{"compound": "CoAlSi", "space_group": "P21/m", "system": "Cu substituting for Co, 1 in 12", "method": "DFT-r2SCAN", "density of states within about 0.4 eV of the Fermi level [states/eV per atom]": 0.427}